Relaxed structures from a DFT study of the aqueous cleavage of the Si-O bond of Si(OSiH3)2(CH3)-OSiH3 (a cluster model of a low-k organosilicate) by H2F3⁻; 3 further explicit waters

They can include metastable forms and fragments. Learned potentials proposed many of the starting structures.

An intermediate (1 C, 3 F, 20 H, 6 O and 4 Si atoms, charge -1, singlet), relaxed in B3LYP-D4 in a continuum of water:
34
pbc="F F F"
C 0.539 -2.039 -1.483
Si -0.362 -0.446 -1.101
O 0.521 0.996 -0.924
Si 0.784 2.15 -2.087
O -0.751 -0.027 -2.762
Si -2.164 0.172 -3.546
O -1.988 -0.435 -0.672
Si -2.789 -0.629 0.748
F -0.008 -0.729 0.667
F 1.118 -1.236 4.259
F 3.605 0.391 1.654
O 1.668 1.72 1.402
O 0.083 1.199 3.518
O 1.961 -1.687 2.073
H 0.061 -2.877 -0.949
H 1.577 -1.984 -1.117
H 0.56 -2.276 -2.556
H -0.464 2.806 -2.542
H 1.542 1.629 -3.247
H 1.62 3.18 -1.417
H -1.857 0.519 -4.96
H -2.99 -1.066 -3.555
H -2.997 1.272 -2.989
H -4.236 -0.508 0.437
H -2.556 -1.965 1.352
H -2.445 0.421 1.741
H 1.505 -1.457 3.306
H 2.724 1.02 1.537
H 1.065 1.532 2.175
H 1.193 1.397 0.589
H 0.386 0.329 3.859
H -0.818 1.039 3.196
H 1.228 -1.382 1.475
H 2.683 -1.031 1.922
